Calculated properties

rev-vdW-DF2 predicts that CH3C(CH3)OH adsorbed on Ni(111) has a net charge of the adsorbed species by Bader analysis of -0.12 e, a work function shift on adsorption at 1 adsorbate per 0.85 nm² of -0.88 eV and a largest harmonic frequency of the adsorbed species of 3497 1/cm.